When a selenium-for-nitrogen substitution in Ag1 H4 N1 S4 W1 (I-4) (1 in 4) is calculated with N12, the M$_{tot}$ per cell is 0.999 μ_B and the highest spin moment of any atom is 0.386 μ_B. When an iridium-for-hafnium substitution in 1T-HfS$_2$ (1 in 9) is calculated with DFT (LDA) (remark: doubtful), the M$_{tot}$ per cell is 0.006 μ_B and the highest spin moment of any atom is 0.000 μ_B. We ran PBEsol+D3(BJ) on a neutral indium vacancy in ordered In$_{0.5}$Ga$_{0.5}$AlO$_3$ (R-3) (40-atom cell) and found that its M$_{tot}$ per cell is 3 μ_B and its highest spin moment of any atom is 0.266 μ_B. When an arsenic-for-sulfur substitution (site 4 of 5) in ordered ZrSnS$_{2.5}$Se$_{1.5}$ (P3m1) (1 in 20) is calculated with PBEsol+SOC (remark: doubtful: the moment doesn't fit the electron count, so bands are partly filled on this k-mesh), the M$_{tot}$ per cell is 0.567 μ_B, the highest spin moment of any atom is 0.121 μ_B and the maximum magnitude of the site-projected orbital moment is 0.005 μ_B.